Simulation summary

At the PBE+D3(BJ) level, CuAu-ordered Ga2AsP (P-4m2) (-1.5% biaxial strain in the (001) plane) shows an electron effective mass of 0.07 electron masses. At the PBEsol level, monoclinic LaSc4InN6 (#12) shows an electron effective mass of 0.43 electron masses. According to SCAN, trigonal Ga2AlPAs2 (#156) has an electron effective mass of 0.08 electron masses. When SiO2 (amorphous) is measured, the electron mass is 0.5 m_e (film, tunnelling effective mass, thermally grown thin oxide, Fowler-Nordheim tunnelling). At the r2SCAN level, orthorhombic SiO2 (silicon dioxide) (#56) (ε_biax = +1% in the (100) plane) shows an electron effective mass of 0.52 electron masses. According to PBE, monoclinic GaAlO3 (#8) (ε_biax = -2% in the (010) plane) has an electron effective mass of 0.31 electron masses. According to optB86b-vdW, orthorhombic Ti2N2O (#36) has an electron effective mass of 0.94 electron masses. According to WC, trigonal HfSiC2 (#156) (in the TiSiC2 lattice) has an electron effective mass of 0.56 electron masses. At the PBE+D3(BJ) level, InAl3N4 (Cm) (+0.5% uniaxial strain along [001]) shows an electron effective mass of 0.24 electron masses. At the PBE level, orthorhombic Ga2SeS (#31) shows an electron effective mass of 0.36 electron masses. At the TASK level, rhombohedral WSTe (#160) (under 1 GPa) shows an electron effective mass of 0.42 electron masses. At the PBE+D3(BJ)-ATM level, tetragonal ScPO4 (scandium orthophosphate) (#82) (remark: doubtful) shows an electron effective mass of 0.69 electron masses. At the LDA level, trigonal B2NP (#156) shows an electron effective mass of 0.41 electron masses. According to PBE, monoclinic ZrSi5N8 (#6) has an electron effective mass of 1.09 electron masses. At the PBE level, trigonal Mg2CdZn3O6 (#156) shows an electron effective mass of 0.22 electron masses. At the PBE level, Al2AsSb (R3m) shows an electron effective mass of 0.10 electron masses. According to PBE, rhombohedral Li2TaAsO6 (#146) (ε_biax = +2.4% in the (0001) plane) has an electron effective mass of 0.67 electron masses. According to r2SCAN+rVV10, cubic lanthanum aluminum oxide (#221) (ε_biax = +1.6% in the (001) plane) has an electron effective mass of 0.53 electron masses. According to GLLB-SC, trigonal Ge2Y2Te5 (#164) (-1% uniaxial strain parallel to [1-100]) has an electron effective mass of 0.46 electron masses. At the PBEsol level, tetragonal Ba3La2S6 (#139) shows an electron effective mass of 0.45 electron masses. At the PBE+SOC level, NaCl-type sodium iodide shows an electron effective mass of 0.26 electron masses. According to LDA, Ba2CaSn3O9 (P4/mmm) (remark: doubtful: the gap is so narrow that the bands may be inverted) has an electron effective mass of 0.12 electron masses. According to PBE, LaScO3 (Pmm2) has an electron effective mass of 0.67 electron masses. At the RPBE level, GeSi4 (R3m) shows an electron effective mass of 0.28 electron masses. At the AM05 level, In2GaBAs4 (I-4) (-2% biaxial strain in the (100) plane) shows an electron effective mass of 0.06 electron masses.